Computed values

Task: estimate the r²SCAN+rVV10 result for C₁₁H₁₆BrN in P2₁.
Answer: energy above hull 148 meV/atom, cohesive energy 4.54 eV/atom and density 1.49 g/cm³

Q: What does r²SCAN+U give for barium cobalt rhodium oxide (BaCoRhO₆) in P1?
A: The energy above hull is 93 meV/atom and the density is 5.17 g/cm³.